DFT results

Al1 Sb1 (No. 216), Al-site Ge in the core of the 30° Al-core Shockley partial, Burgers vector 1/6⟨112⟩, line along ⟨110⟩, glide plane (111), core structure: glide set, with its core atoms paired along the line, one defect per 17.5 Å of line
functional: DFT (r2SCAN)
distance from Ge to its nearest atom (in the bulk, charge +1): 2.68 Å
Löwdin charge of Ge (in the bulk, charge +1): -0.04 e

In1 P1 (No. 216), Ge substituting for In at the In-core 60° perfect dislocation, Burgers vector 1/2⟨110⟩, line along ⟨110⟩, glide plane (111), core structure: glide set, with a 5/7 ring and a single period, one defect per 16.7 Å of line
functional: DFT (r2SCAN)
distance from Ge to its nearest atom (at the core, charge +1): 2.33 Å
Löwdin charge of Ge (at the core, charge +1): 0.35 e
distance of its best site from the core's centre (charge +1): 4.7 Å
excess Voronoi volume of its best site in the clean core (charge +1): -5.2 %